First-principles data

formula; symmetry; theory; remark; ΔHf [eV/atom]
Na4AgF4Br; Cm; DFT (PBEsol); -; -2.07
BaZn2AgGe; No. 107; vdW-DF-C09; doubtful: it includes the strain energy of another functional's geometry; -0.32